Calculated properties

amorphous HfO2 surface with an OH density of 6.7 nm⁻², reaction [C4H9S]* + Ru(tmm)(CO)3 → [C4H9S]Ru(tmm)(CO)2* + CO (Ru(tmm)(CO)3 = tricarbonyl(trimethylenemethane)ruthenium) at a full inhibitor layer of butanethiol (bound by BuSH + OH* → C4H9S* + H2O; 3.3 per nm²), 1.19 nm² supercell by ωB97M-V//r2SCAN+rVV10 (remark: not checked against measurements; an unconfirmed saddle; one patch of a glass that a learned potential made) -> transition-state energy (relative to the separated reactants) 0.85 eV, activation barrier (from the adsorbed state) 1.64 eV
hydroxylated m-ZrO2(-111) with 4.5 × 10¹⁴ bridging OH/cm², reaction O-H* + MoCl5 → O-MoCl4* + HCl at a full inhibitor layer of acetic acid (bound by AcOH + OH* → C2H3O2* + H2O; 4.5 per nm²), less one molecule per cell,, 1.33 nm² supercell by r2SCAN+rVV10 (remark: not checked against measurements; an unconfirmed saddle) -> transition-state energy (relative to the separated reactants) -0.52 eV, activation barrier (from the adsorbed state) 0.47 eV, shift of the transition-state energy by the inhibitor (inhibited less uninhibited surface, each at its best site) 1.57 eV
wurtzite beryllia (space group P63mc, hexagonal), substitutional phosphorus on the beryllium site by G₀W₀@r2SCAN + r2SCAN relaxation energies (remark: the host's gap may be too narrow; not converged with the cell's size; not checked against measurements) -> transition level above valence band (+1/0) 6.65 eV, transition level above valence band (0/-1) 6.70 eV, transition level above valence band (-1/-2) 7.83 eV
L12 NbRu3, at the r2SCAN equilibrium geometry by r2SCAN meta-GGA -> product ρλ of resistivity and mean free path (constant mean free path) 4.87 ×10⁻¹⁶ Ω m²
a-InGaZnO (In:Ga:Zn = 3:1:1), O atom (bonded to 4 In; 3.47 Å from the defect) at an O vacancy (charge 0; the missing O was bonded to 2 In and 1 Ga; nearest metals Ga at 1.6 Å, In at 1.9 Å, In at 2.6 Å, In at 3.5 Å and In at 3.7 Å) by r2SCAN meta-GGA (remark: not checked against measurements; a learned potential made the glass; it may ionize in a larger cell; with the core hole its sign may differ) -> initial-state O 1s binding-energy shift (relative to its element's mean in the defect-free film) -0.20 eV, initial-state O 1s binding-energy shift (relative to the same atom without the defect) 0.05 eV
bare TiN(100), reaction [C6H6N]* + MoOCl4 → Cl* + [C6H6N]MoOCl3 at a full inhibitor layer of aniline (bound by aniline → C6H6N* + ½ H2; 4.5 per nm²), 1.78 nm² cell, gas at 10 Pa by transition-state theory on optB88-vdW//r2SCAN+rVV10 (remark: not checked against measurements; an unconfirmed saddle; its electronic state is in doubt; other bonds change too; the adsorbed precursor is ionized, so this holds only at about one per cell; with estimated vibrations) -> Arrhenius activation energy of the reaction from the adsorbed state (400 °C) 0.97 eV, log10 of the rate constant of the reaction from the adsorbed state in s⁻¹ (400 °C) 3.6
α-cristobalite SiO2(101) with 4.9 single silanols per nm², C atom (in C4H11NSi; bonded to 3 H and C; one of 2 alike) of the adsorbed product of the step O-SiH2(NEt2)* + H → O-SiH(NEt2)* + H2 (earlier: SiH2(NEt2)2 binds at O-H and loses NEt2 as HNEt2), coverage 0.61 per nm² by PBEsol ΔSCF on r2SCAN+rVV10 geometries (remark: its lab check passed, but had no case like this; the product may have lower forms) -> core-level C 1s binding energy (from the vacuum level of the adsorbate-free surface, calibrated to one measured line) 290.32 eV
surface reaction CHNH2_ads → CHNH_ads + H_ads on single-crystal Co(0001) by harmonic transition-state theory on RPBE//rev-vdW-DF2 -> log10 of the forward rate constant in s⁻¹ (200 °C) 4.2, log10 of the forward rate constant in s⁻¹ (300 °C) 5.8, log10 of the forward rate constant in s⁻¹ (400 °C) 6.9, log10 of the backward rate constant in s⁻¹ (300 °C, per site at unit coverages) 1.4
monolayer ZrS2 on a polar monolayer of α-In2Se3-type Ga2Se3, 1×1 on 1×1 cells, the polar layer strained to fit, as the polar layer's dipole switches from away from ZrS2 to toward it by r2SCAN+rVV10 (remark: not checked against measurements; rough, as the gap is nearly or fully closed) -> change in energy -0.03 meV/Å², change in the valence band offset (ZrS2's edge minus the polar layer's) -0.863 eV, change in the conduction band offset (ZrS2's edge minus the polar layer's) -0.847 eV, change in the mean electrostatic potential at ZrS2's atoms relative to the polar layer's 0.883 V
wurtzite cadmium(II) sulfide, interstitial fluorine atom, optimal growth conditions for doping, F at -3.02 eV on a chemical-potential scale where the pure element is 0 by r2SCAN+rVV10 with HSE06 band edges (remark: a lower state may be missing; not checked against measurements) -> formation energy with Fermi level at valence band top (charge +1) 1.39 eV, formation energy with Fermi level at valence band top (charge -1) 2.01 eV, formation energy with Fermi level in mid gap 0.90 eV
cleavage of surface-bound acetylacetonate into adsorbed CH3C(O)CHC(CH2)O and one hydrogen adatom on the (10-15) face of Ru, acac: acetylacetonate by optB88-vdW//rev-vdW-DF2 (remark: not checked against measurements) -> reaction energy (each species adsorbed separately) -0.26 eV
Mo(110) slab, initially bare, with S surface coverage of 14.3 atoms per square nanometre, 0.84 nm² surface cell by rev-vdW-DF2//r2SCAN+rVV10 (remark: a rebuilt layer, which a real surface needn't reach; r2SCAN+rVV10 missed its lab check on level shifts) -> work function 5.50 eV, change in work function from the unmodified surface 0.72 eV
clean (110) facet of W, reaction SiH2(NEt2)2 → SiH(NEt2)2* + H* (SiH2(NEt2)2 = bis(diethylamino)silane) at a full inhibitor layer of butanethiol (bound by BuSH → C4H9* + S* + ½ H2; 2.7 per nm²), less one molecule per cell,, 10 Pa gas pressure, 1.48 nm² cell by transition-state theory on optB88-vdW//r2SCAN+rVV10 (remark: not checked against measurements; an unconfirmed saddle; with estimated vibrations) -> log10 of the reverse rate constant in s⁻¹ (250 °C) 13.0, log10 of the reaction probability per collision (250 °C) 0.0
RuAl (ruthenium monoaluminide) (space group Pm-3m, cubic), nickel on a ruthenium site at an antiphase domain boundary lying on (110), 1/2[1-11] translation, with the structure then moved off ideal parallel to the fault plane by RPBE on r2SCAN geometries (remark: not checked against measurements) -> segregation energy (on the site nearest the fault plane, negative if bound) 0.419 eV, segregation energy (on the lowest site near the fault, negative if bound) -0.017 eV
gas-phase dissociation TiCl(OEt) → TiCl + OEt by B2GP-PLYP-D3(BJ)//ωB97X-D3(BJ) (remark: not checked against measurements; a structure keeps a stray imaginary mode) -> bond dissociation energy at 0 K 4.95 eV
a-InGaZnO (In:Ga:Zn = 1:3:2), Ga atom (bonded to 4 O; 3.64 Å from the defect) at interstitial H (charge -1; as a hydroxyl; nearest metals Ga at 2.5 Å, Zn at 2.5 Å, Ga at 2.6 Å, In at 3.0 Å and Zn at 3.4 Å) by r2SCAN meta-GGA (remark: not checked against measurements; a learned potential made the glass; metals trap two of the electrons, and in HSE06 such forms are almost never as stable as charge +1; without the cell's charged background, about 0.2 eV higher per unit of positive charge; with the core hole its sign may differ) -> initial-state Ga 1s binding-energy shift (relative to its element's mean in the defect-free film) -0.12 eV, initial-state Ga 1s binding-energy shift (relative to the same atom without the defect) -0.18 eV
CH3N_ads → CH3_ads + N_ads on silicon-terminated Mo5Si3(110) by harmonic transition-state theory on r2SCAN+rVV10//rev-vdW-DF2 (remark: the same calculation in rev-vdW-DF2 missed its lab check on barriers) -> log10 of the forward rate constant in s⁻¹ (200 °C) -11.2, log10 of the forward rate constant in s⁻¹ (300 °C) -6.8, log10 of the forward rate constant in s⁻¹ (400 °C) -3.8, log10 of the backward rate constant in s⁻¹ (300 °C, per site at unit coverages) -6.5
a-InGaZnO4 model prepared by cooling at 270 K/ps, O atom (bonded to 2 In and 3 Zn at 2.08 to 2.33 Å), defect-free, melt-quenched sample 4 by r2SCAN meta-GGA (remark: such values missed their lab check; a learned potential made the glass) -> quadrupole coupling C_Q of ¹⁷O 2.24 MHz, field-gradient asymmetry η 0.71
otherwise clean Si(001)-2×1, reaction H* + H* → H2(g) (recombinative desorption) at facing atoms of two dimer rows (Si-H and Ge-H), 2.36 nm² cell by rev-vdW-DF2//r2SCAN+rVV10 (remark: r2SCAN+rVV10 missed its lab check on barriers; a bare dimer is flat rather than buckled in some state; a spin crossing wasn't calculated; a state with two lone dangling bonds may have a lower, spin-polarized form; its electronic state is in doubt) -> reverse barrier (from the adsorbed products) 0.33 eV
Ta 6-mer on clean Si(100) reconstructed p(2×2) with buckled dimers, lowest-energy isomer identified, without surface reaction by HSE06+D3(BJ)//r2SCAN+rVV10 (remark: the same calculation in r2SCAN+rVV10 missed its lab check; may include a change of the surface itself; an atom lies within the surface; a larger cell may hold a lower, longer shape; rests on an intact structure that is metastable against reacting with the surface; the program warned about an electronic state; the flat form isn't level) -> binding energy per atom against isolated adatoms (positive if bound) 0.67 eV
Al2O3 (aluminium oxide) (space group R-3c, rhombohedral), α-Al2O3 structure type, uniaxial deformation normal to the (0001) plane, no Poisson relaxation by r2SCAN meta-GGA (remark: not checked against measurements; in r2SCAN an instability sets in before the peak) -> ideal strength in uniaxial strain (first peak of the true stress) 63.4 GPa, engineering tensile strain at the peak stress 18 %, ratio of the ideal strength to the longitudinal modulus 0.125
Ti(C2H5)Br3···Zn(C2H5)Br product complex formed by gas-phase ligand exchange between TiBr4 and Zn(C2H5)2, S = 0 by PW6B95-D3(BJ)//ωB97X-D3(BJ) (remark: not checked against measurements) -> enthalpy at 298 K relative to the separated reactants -80.9 kJ/mol
4H-carborundum (space group P63mc, hexagonal), interstitial nitrogen atom, lowest-energy configuration for each charge state by HSE06 hybrid DFT (remark: not checked against measurements) -> transition level above valence band (0/-1) 2.00 eV, pressure coefficient of the transition level's height above the valence band (0/-1) -4 meV/GPa, pressure coefficient of the transition level's depth below the conduction band (0/-1) 7 meV/GPa
clean (111) facet of Cu, (diisopropylamino)silane adsorbed on a full inhibitor layer of aniline (bound by aniline → C6H6N* + ½ H2; 5.4 per nm²), less one molecule per cell,, 1.48 nm² supercell by rev-vdW-DF2//r2SCAN+rVV10 (remark: not checked against measurements) -> molecular adsorption energy (negative if bound) -0.37 eV